First-principles data

When the lanthanum aluminum germanide La$_{6}$AlGe$_{2}$ [Immm, #71] is calculated with DFT-r2SCAN, the ρλ along the worst axis is 88.9 ×10⁻¹⁶ Ω m² and the degree of transport spin polarisation is -7 %.
When Zn$_{8}$TeSe$_{7}$ [F$\bar{4}$3m, #216] is calculated with DFT-r2SCAN, the average electron effective mass is 0.13 mₑ.
We ran DFT-r2SCAN on the zinc rhodium oxide ZnRh$_{3}$O$_{6}$ [Cmmm, #65] and found that its magnetization M is 0.0 μB per atom.
We ran r²SCAN+rVV10 on Na$_{8}$As$_{2}$Se [C2/m, #12] and found that its effective electron mass at 22° to the [10$\bar{1}$] direction is 0.13 mₑ and its electron mass transverse to that direction is 0.14 mₑ.
We ran DFT-r2SCAN on intermetallic Ti$_{6}$MnRu$_{5}$ [Immm, #71] and found that its intraband plasma frequency is 4.27 eV, its RMS Fermi velocity is 6.53 ×10⁵ m/s, its product of resistivity and mean free path is 18.9 ×10⁻¹⁶ Ω m², its minimum plasma energy ħω_p is 4.18 eV, its maximum Drude plasma frequency is 4.35 eV and its ρλ product along the best axis is 18.2 ×10⁻¹⁶ Ω m².
We ran DFT-r2SCAN on intermetallic Sr$_{2}$Ir$_{3}$AgGa$_{4}$ [P$\bar{4}$m2, #115] and found that its intraband plasma frequency is 3.86 eV, its RMS Fermi velocity is 5.05 ×10⁵ m/s, its product of resistivity and mean free path is 17.2 ×10⁻¹⁶ Ω m², its minimum plasma energy ħω_p is 3.01 eV, its maximum Drude plasma frequency is 4.22 eV and its ρλ product along the best axis is 14.2 ×10⁻¹⁶ Ω m².
We ran r²SCAN shifted to the HSE06 gap on the cesium thallium tantalum oxide CsTl$_{2}$TaO$_{4}$ [Imm2, #44] and found that its n(0) is 1.95, its high-frequency dielectric constant is 3.80, its n(589 nm) is 2.01, its Δn (long-wavelength limit) is 0.044, its birefringence Δn at 589 nm is 0.055 and its reciprocal dispersive power is 22.
We ran DFT-r2SCAN on intermetallic CeMgPt [P$\bar{6}$2m, #189] and found that its heat of formation is -0.9 eV/atom.
When intermetallic YZr$_{2}$Zn [Immm, #71] is calculated with DFT-r2SCAN, the unscreened plasma energy of the conduction electrons is 3.59 eV, the lowest of the three principal unscreened plasma energies is 2.81 eV, the first (lowest) plasmon energy is 14.71 eV, the localised surface plasmon Q factor (−ε$_{1}$/ε$_{2}$) for 633 nm light is 0.02, the percentage of solar radiation absorbed by an opaque slab is 41 % and the fraction of daylight transmitted by a 10-nm-thick film is 21 %.
When SrTiSi$_{2}$O$_{7}$ [Cmcm, #63] is calculated with DFT-r2SCAN, the linear pressure coefficient of E$_{g}$ is 12.4 meV/GPa, the calculated V(dE_g/dV) is -1.22 eV, the calculated a$_{V}$ (lowest direct gap) is -1.36 eV and the hydrostatic bulk modulus is 98.4 GPa.
We ran r²SCAN+rVV10 on the rubidium scandium protactinium sulfide Rb$_{3}$Sc$_{2}$PaS$_{6}$ [C2/m, #12] and found that its main component V$_{zz}$ of the EFG tensor at Sc is 0.26 ×10²¹ V/m², its Sc-site field-gradient asymmetry parameter is 0.12, its absolute value of eQV_zz/h at the scandium nucleus is 1.38 MHz and its Sc NQR frequency ν$_{NQR}$ (highest line) is 0.296 MHz.
When intermetallic V$_{11}$Pt [Immm, #71] is calculated with DFT-r2SCAN, the density of states at the Fermi level with spin-orbit coupling is 1.02 per eV per atom and the spin-orbit-corrected cohesive energy E$_{coh}$ is 4.87 eV/atom.